Computed values

r²SCAN predicts that zirconium antimonide (ZrSb) in P2$_{1}$3 (remark: metallic, and in good metals electrons carry most of the heat) has an electronic heat conductivity λ$_{e}$ at 300 K by the Wiedemann–Franz–Lorenz law of 32 W/m-K, a K/G of 1.83, a longitudinal speed of sound of 4.96 km s⁻¹, a transverse acoustic velocity of 2.79 km s⁻¹, an average acoustic velocity of 3.10 km s⁻¹, a θ$_{D}$ of 326 K and a κ$_{min}$ of 0.73 W/m-K. r²SCAN gives intermetallic AgAu$_{2}$Zn in P4/mmm (remark: metallic, and in good metals electrons carry most of the heat) an electronic heat conductivity λ$_{e}$ at 300 K by the Wiedemann–Franz–Lorenz law of 140 W/m-K, a K/G of 5.44, a longitudinal speed of sound of 3.36 km s⁻¹, a transverse acoustic velocity of 1.29 km s⁻¹, an average acoustic velocity of 1.47 km s⁻¹, a θ$_{D}$ of 171 K and a κ$_{min}$ of 0.51 W/m-K. r²SCAN predicts that Ti$_{4}$GePN$_{2}$ in P$\bar{6}$m2 (remark: metallic, and in good metals electrons carry most of the heat) has an electronic heat conductivity λ$_{e}$ at 300 K by the Wiedemann–Franz–Lorenz law of 30 W/m-K, a K/G of 1.67, a longitudinal speed of sound of 7.98 km s⁻¹, a transverse acoustic velocity of 4.60 km s⁻¹, an average acoustic velocity of 5.11 km s⁻¹, a θ$_{D}$ of 656 K and a κ$_{min}$ of 1.8 W/m-K. r²SCAN gives barium platinum tin germanide (BaPtSnGe$_{2}$) in I4mm (remark: metallic, and in good metals electrons carry most of the heat) an electronic heat conductivity λ$_{e}$ at 300 K by the Wiedemann–Franz–Lorenz law of 41 W/m-K, a K/G of 2.10, a longitudinal speed of sound of 3.92 km s⁻¹, a transverse acoustic velocity of 2.11 km s⁻¹, an average acoustic velocity of 2.36 km s⁻¹, a θ$_{D}$ of 245 K and a κ$_{min}$ of 0.55 W/m-K. r²SCAN gives calcium cobalt iridium silicide (CaCoIrSi$_{2}$) in I$\bar{4}$m2 (remark: metallic, and in good metals electrons carry most of the heat) an electronic heat conductivity λ$_{e}$ at 300 K by the Wiedemann–Franz–Lorenz law of 62 W/m-K, a K/G of 1.47, a longitudinal speed of sound of 5.94 km s⁻¹, a transverse acoustic velocity of 3.55 km s⁻¹, an average acoustic velocity of 3.93 km s⁻¹, a θ$_{D}$ of 466 K and a κ$_{min}$ of 1.2 W/m-K. r²SCAN predicts that yttrium nickel phosphide (YNi$_{6}$P$_{4}$) in P$\bar{6}$m2 (remark: metallic, and in good metals electrons carry most of the heat) has an electronic heat conductivity λ$_{e}$ at 300 K by the Wiedemann–Franz–Lorenz law of 21 W/m-K, a K/G of 2.62, a longitudinal speed of sound of 6.25 km s⁻¹, a transverse acoustic velocity of 3.14 km s⁻¹, an average acoustic velocity of 3.52 km s⁻¹, a θ$_{D}$ of 456 K and a κ$_{min}$ of 1.3 W/m-K. r²SCAN gives TiCu3Al2 in P63/mmc (remark: metallic, and in good metals electrons carry most of the heat) an electronic heat conductivity λ$_{e}$ at 300 K by the Wiedemann–Franz–Lorenz law of 23 W/m-K, a K/G of 2.06, a longitudinal speed of sound of 6.18 km s⁻¹, a transverse acoustic velocity of 3.35 km s⁻¹, an average acoustic velocity of 3.74 km s⁻¹, a θ$_{D}$ of 468 K and a κ$_{min}$ of 1.3 W/m-K. r²SCAN predicts that tantalum cobalt boride (TaCo$_{2}$B$_{4}$) in Immm (remark: metallic, and in good metals electrons carry most of the heat) has an electronic heat conductivity λ$_{e}$ at 300 K by the Wiedemann–Franz–Lorenz law of 89 W/m-K, a K/G of 1.47, a longitudinal speed of sound of 7.84 km s⁻¹, a transverse acoustic velocity of 4.68 km s⁻¹, an average acoustic velocity of 5.18 km s⁻¹, a θ$_{D}$ of 761 K and a κ$_{min}$ of 2.3 W/m-K. r²SCAN predicts that intermetallic HfPtAl in P$\bar{6}$2m (remark: metallic, and in good metals electrons carry most of the heat) has an electronic heat conductivity λ$_{e}$ at 300 K by the Wiedemann–Franz–Lorenz law of 12 W/m-K, a K/G of 3.75, a longitudinal speed of sound of 4.31 km s⁻¹, a transverse acoustic velocity of 1.91 km s⁻¹, an average acoustic velocity of 2.16 km s⁻¹, a θ$_{D}$ of 248 K and a κ$_{min}$ of 0.67 W/m-K. r²SCAN gives intermetallic Ti$_{2}$PdZn in I4/mmm (remark: metallic, and in good metals electrons carry most of the heat) an electronic thermal conductivity at 300 K from the Wiedemann–Franz law (PBEsol) of 31 W/m-K, a K/G of 3.05, a longitudinal speed of sound of 5.17 km s⁻¹, a transverse acoustic velocity of 2.47 km s⁻¹, an average acoustic velocity of 2.78 km s⁻¹, a θ$_{D}$ of 332 K and a κ$_{min}$ of 0.91 W/m-K. r²SCAN predicts that SmCo2Ge2 in I4/mmm (remark: metallic, and in good metals electrons carry most of the heat) has an electronic thermal conductivity at 300 K from the Wiedemann–Franz law (PBEsol) of 42 W/m-K, a K/G of 1.61, a longitudinal speed of sound of 5.06 km s⁻¹, a transverse acoustic velocity of 2.95 km s⁻¹, an average acoustic velocity of 3.27 km s⁻¹, a θ$_{D}$ of 384 K and a κ$_{min}$ of 0.95 W/m-K. r²SCAN gives Sc3MgCu2 in P4/mmm (remark: metallic, and in good metals electrons carry most of the heat) an electronic heat conductivity λ$_{e}$ at 300 K by the Wiedemann–Franz–Lorenz law of 19 W/m-K, a K/G of 1.73, a longitudinal speed of sound of 5.50 km s⁻¹, a transverse acoustic velocity of 3.14 km s⁻¹, an average acoustic velocity of 3.49 km s⁻¹, a θ$_{D}$ of 389 K and a κ$_{min}$ of 0.92 W/m-K. r²SCAN gives intermetallic LaIr in P6$_{3}$/mmc (remark: metallic, and in good metals electrons carry most of the heat) an electronic heat conductivity λ$_{e}$ at 300 K by the Wiedemann–Franz–Lorenz law of 36 W/m-K, a K/G of 3.20, a longitudinal speed of sound of 3.59 km s⁻¹, a transverse acoustic velocity of 1.69 km s⁻¹, an average acoustic velocity of 1.90 km s⁻¹, a θ$_{D}$ of 193 K and a κ$_{min}$ of 0.45 W/m-K. r²SCAN predicts that intermetallic V$_{3}$WRu$_{2}$ in P4/mmm (remark: metallic, and in good metals electrons carry most of the heat) has an electronic heat conductivity λ$_{e}$ at 300 K by the Wiedemann–Franz–Lorenz law of 12 W/m-K, a K/G of 2.31, a longitudinal speed of sound of 6.17 km s⁻¹, a transverse acoustic velocity of 3.23 km s⁻¹, an average acoustic velocity of 3.62 km s⁻¹, a θ$_{D}$ of 450 K and a κ$_{min}$ of 1.2 W/m-K. r2SCAN+rVV10 predicts that La$_{6}$As$_{2}$P$_{3}$Se in C2/m (remark: metallic, and in good metals electrons carry most of the heat) has a κ$_{e}$ at 300 K (Wiedemann–Franz, r2SCAN) of 26 W/m-K, a K/G of 1.66, a longitudinal speed of sound of 4.94 km s⁻¹, a transverse acoustic velocity of 2.86 km s⁻¹, an average acoustic velocity of 3.17 km s⁻¹, a θ$_{D}$ of 310 K and a κ$_{min}$ of 0.64 W/m-K. r²SCAN gives NiAs-type SnIr in P6$_{3}$/mmc (remark: metallic, and in good metals electrons carry most of the heat) an electronic heat conductivity λ$_{e}$ at 300 K by the Wiedemann–Franz–Lorenz law of 75 W/m-K, a K/G of 2.75, a longitudinal speed of sound of 4.39 km s⁻¹, a transverse acoustic velocity of 2.17 km s⁻¹, an average acoustic velocity of 2.44 km s⁻¹, a θ$_{D}$ of 270 K and a κ$_{min}$ of 0.67 W/m-K. r²SCAN predicts that zirconium sulfide (Zr$_{2}$S) in P6$_{3}$/mmc (remark: metallic, and in good metals electrons carry most of the heat) has an electronic heat conductivity λ$_{e}$ at 300 K by the Wiedemann–Franz–Lorenz law of 14 W/m-K, a K/G of 1.85, a longitudinal speed of sound of 6.08 km s⁻¹, a transverse acoustic velocity of 3.41 km s⁻¹, an average acoustic velocity of 3.79 km s⁻¹, a θ$_{D}$ of 413 K and a κ$_{min}$ of 0.96 W/m-K. r²SCAN predicts that La2Rh4GaGe3 in P-4m2 (remark: metallic, and in good metals electrons carry most of the heat) has an electronic heat conductivity λ$_{e}$ at 300 K by the Wiedemann–Franz–Lorenz law of 9.6 W/m-K, a K/G of 3.47, a longitudinal speed of sound of 4.68 km s⁻¹, a transverse acoustic velocity of 2.14 km s⁻¹, an average acoustic velocity of 2.41 km s⁻¹, a θ$_{D}$ of 271 K and a κ$_{min}$ of 0.71 W/m-K. r²SCAN gives ZrGa2-type Al$_{2}$Ti (remark: metallic, and in good metals electrons carry most of the heat) an electronic heat conductivity λ$_{e}$ at 300 K by the Wiedemann–Franz–Lorenz law of 45 W/m-K, a K/G of 1.31, a longitudinal speed of sound of 8.13 km s⁻¹, a transverse acoustic velocity of 5.00 km s⁻¹, an average acoustic velocity of 5.52 km s⁻¹, a θ$_{D}$ of 656 K and a κ$_{min}$ of 1.6 W/m-K. r²SCAN predicts that intermetallic Co$_{8}$Ir in I4/mmm (remark: metallic, and in good metals electrons carry most of the heat) has an electronic thermal conductivity at 300 K from the Wiedemann–Franz law (PBEsol) of 87 W/m-K, a K/G of 2.05, a longitudinal speed of sound of 5.72 km s⁻¹, a transverse acoustic velocity of 3.11 km s⁻¹, an average acoustic velocity of 3.47 km s⁻¹, a θ$_{D}$ of 459 K and a κ$_{min}$ of 1.3 W/m-K. r²SCAN gives intermetallic CaIn$_{7}$ in Fm$\bar{3}$m (remark: metallic, and in good metals electrons carry most of the heat) an electronic heat conductivity λ$_{e}$ at 300 K by the Wiedemann–Franz–Lorenz law of 33 W/m-K, a K/G of 3.26, a longitudinal speed of sound of 2.97 km s⁻¹, a transverse acoustic velocity of 1.39 km s⁻¹, an average acoustic velocity of 1.56 km s⁻¹, a θ$_{D}$ of 157 K and a κ$_{min}$ of 0.36 W/m-K. r²SCAN gives ScNi2In in Fm-3m (remark: metallic, and in good metals electrons carry most of the heat) an electronic heat conductivity λ$_{e}$ at 300 K by the Wiedemann–Franz–Lorenz law of 51 W/m-K, a K/G of 2.24, a longitudinal speed of sound of 5.27 km s⁻¹, a transverse acoustic velocity of 2.79 km s⁻¹, an average acoustic velocity of 3.12 km s⁻¹, a θ$_{D}$ of 376 K and a κ$_{min}$ of 0.99 W/m-K. r²SCAN gives ScPdCu in Cmcm (remark: metallic, and in good metals electrons carry most of the heat) an electronic heat conductivity λ$_{e}$ at 300 K by the Wiedemann–Franz–Lorenz law of 39 W/m-K, a K/G of 3.40, a longitudinal speed of sound of 4.85 km s⁻¹, a transverse acoustic velocity of 2.23 km s⁻¹, an average acoustic velocity of 2.51 km s⁻¹, a θ$_{D}$ of 295 K and a κ$_{min}$ of 0.81 W/m-K. r²SCAN gives scandium tin carbide (Sc$_{6}$Sn$_{2}$C) in Fm$\bar{3}$m (remark: metallic, and in good metals electrons carry most of the heat) an electronic heat conductivity λ$_{e}$ at 300 K by the Wiedemann–Franz–Lorenz law of 14 W/m-K, a K/G of 2.20, a longitudinal speed of sound of 5.33 km s⁻¹, a transverse acoustic velocity of 2.84 km s⁻¹, an average acoustic velocity of 3.17 km s⁻¹, a θ$_{D}$ of 344 K and a κ$_{min}$ of 0.81 W/m-K. r²SCAN predicts that titanium aluminum carbide (Ti$_{3}$AlC$_{4}$) in Pm$\bar{3}$m (remark: metallic, and in good metals electrons carry most of the heat) has an electronic heat conductivity λ$_{e}$ at 300 K by the Wiedemann–Franz–Lorenz law of 43 W/m-K, a K/G of 1.59, a longitudinal speed of sound of 10.0 km s⁻¹, a transverse acoustic velocity of 5.86 km s⁻¹, an average acoustic velocity of 6.50 km s⁻¹, a θ$_{D}$ of 896 K and a κ$_{min}$ of 2.6 W/m-K. r²SCAN predicts that intermetallic NiRhZn$_{2}$ in Fm$\bar{3}$m (remark: metallic, and in good metals electrons carry most of the heat) has an electronic thermal conductivity at 300 K from the Wiedemann–Franz law (PBEsol) of 170 W/m-K, a K/G of 2.62, a longitudinal speed of sound of 5.34 km s⁻¹, a transverse acoustic velocity of 2.69 km s⁻¹, an average acoustic velocity of 3.02 km s⁻¹, a θ$_{D}$ of 387 K and a κ$_{min}$ of 1.1 W/m-K. r²SCAN gives hafnium titanium nitride (Hf$_{3}$TiN$_{4}$) in R$\bar{3}$m (remark: metallic, and in good metals electrons carry most of the heat) an electronic heat conductivity λ$_{e}$ at 300 K by the Wiedemann–Franz–Lorenz law of 32 W/m-K, a K/G of 1.59, a longitudinal speed of sound of 6.54 km s⁻¹, a transverse acoustic velocity of 3.83 km s⁻¹, an average acoustic velocity of 4.24 km s⁻¹, a θ$_{D}$ of 566 K and a κ$_{min}$ of 1.6 W/m-K. r²SCAN gives titanium niobium aluminum carbide (TiNbAlC) in P$\bar{6}$m2 (remark: metallic, and in good metals electrons carry most of the heat) an electronic heat conductivity λ$_{e}$ at 300 K by the Wiedemann–Franz–Lorenz law of 32 W/m-K, a K/G of 1.37, a longitudinal speed of sound of 7.95 km s⁻¹, a transverse acoustic velocity of 4.84 km s⁻¹, an average acoustic velocity of 5.35 km s⁻¹, a θ$_{D}$ of 658 K and a κ$_{min}$ of 1.7 W/m-K. r²SCAN predicts that lutetium nickel silicide (LuNiSi$_{2}$) in Cmcm (remark: metallic, and in good metals electrons carry most of the heat) has an electronic heat conductivity λ$_{e}$ at 300 K by the Wiedemann–Franz–Lorenz law of 42 W/m-K, a K/G of 2.01, a longitudinal speed of sound of 5.42 km s⁻¹, a transverse acoustic velocity of 2.97 km s⁻¹, an average acoustic velocity of 3.31 km s⁻¹, a θ$_{D}$ of 396 K and a κ$_{min}$ of 1.0 W/m-K. r²SCAN predicts that Ti2ReB2 in P4/mbm (remark: metallic, and in good metals electrons carry most of the heat) has an electronic heat conductivity λ$_{e}$ at 300 K by the Wiedemann–Franz–Lorenz law of 64 W/m-K, a K/G of 1.29, a longitudinal speed of sound of 7.67 km s⁻¹, a transverse acoustic velocity of 4.73 km s⁻¹, an average acoustic velocity of 5.22 km s⁻¹, a θ$_{D}$ of 697 K and a κ$_{min}$ of 1.9 W/m-K. r²SCAN predicts that intermetallic ScPd$_{3}$Al$_{2}$ in P4/mmm (remark: metallic, and in good metals electrons carry most of the heat) has an electronic heat conductivity λ$_{e}$ at 300 K by the Wiedemann–Franz–Lorenz law of 56 W/m-K, a K/G of 3.09, a longitudinal speed of sound of 5.32 km s⁻¹, a transverse acoustic velocity of 2.53 km s⁻¹, an average acoustic velocity of 2.85 km s⁻¹, a θ$_{D}$ of 341 K and a κ$_{min}$ of 0.94 W/m-K. r²SCAN gives Ti2GaC in R-3m (remark: metallic, and in good metals electrons carry most of the heat) an electronic heat conductivity λ$_{e}$ at 300 K by the Wiedemann–Franz–Lorenz law of 47 W/m-K, a K/G of 1.40, a longitudinal speed of sound of 7.29 km s⁻¹, a transverse acoustic velocity of 4.40 km s⁻¹, an average acoustic velocity of 4.87 km s⁻¹, a θ$_{D}$ of 607 K and a κ$_{min}$ of 1.6 W/m-K.